Simulation summary

Task: estimate the MACE-MPA-0 (machine-learned potential) result for O(C) in Si5C [P2/m] (1/4 substitution).
Answer: substitution energy -1.5 eV

Task: estimate the DFT (PBEsol) result for Ga(Cd) (site 1 of 3) in Zn2HgCd3S6 [P3m1] (1/12 substitution).
Answer: substitution energy 0.6 eV

Task: estimate the AM05 result for Sb(Si) in Ti2WC2Si [P63/mmc] (1/8 substitution) (remark: doubtful: it includes the strain energy of another functional's geometry).
Answer: substitution energy 0.7 eV

Q: What does r2SCAN+rVV10 give for P(Te) (site 1 of 2) in ZrAg2RbCsTe4 [P2] (1/16 substitution) (remark: doubtful: it includes the strain energy of another functional's geometry)?
A: The substitution energy is 1.7 eV.

Task: estimate the DFT (PBEsol) result for In(Zn) in Cd3ZnSe4 [P-43m] (1/4 substitution).
Answer: substitution energy 0.9 eV

Task: estimate the r2SCAN meta-GGA result for Sb(Si) in Mo3V3Si2 [R32] (1/8 substitution).
Answer: substitution energy 1.6 eV

Task: estimate the DFT (PBEsol) result for Ti(Y) (12-fold site) in Pt5Y2Si2 [P4/mmm] (1/8 substitution).
Answer: substitution energy 1.1 eV

Q: What does r2SCAN+rVV10 give for Zn(Ga) (next to 1 Au and 2 Ga) in Ga4Au2Sc3 [C2/m] (1/16 substitution)?
A: The substitution energy is 0.2 eV.

Task: estimate the DFT (PBEsol) result for Zn substituting for Ag in Ti2AgCu3 [P3m1] (1 in 9).
Answer: substitution energy -0.6 eV

Q: What does PBEsol+D3(BJ) give for Se(C) (5-fold site) in rhombohedral Al4C3 (1/27 substitution) (remark: doubtful: it includes the strain energy of another functional's geometry)?
A: The substitution energy is 2.5 eV.

Q: What does SOGGA give for Er(Ti) in B2 RuTi (1/16 substitution) (remark: doubtful: it includes the strain energy of another functional's geometry)?
A: The substitution energy is 1.7 eV.

Task: estimate the MACE-MPA-0 (machine-learned potential) result for S(P) (next to 2 Ga and 2 In) in AlGaIn2P4 [Amm2] (1/24 substitution).
Answer: substitution energy -0.3 eV